tin dioxide (SnO$_2$) in No. 122 by DFT (PBEsol) -> a 5.792 Å, c-axis length 7.862 Å, theoretical density 3.796 g/cc, nearest-neighbor distance averaged over all atoms 1.955 Å; vs experiment: SnO2 (cassiterite, P42/mnm): density 6.95 g/cm³ (single crystal)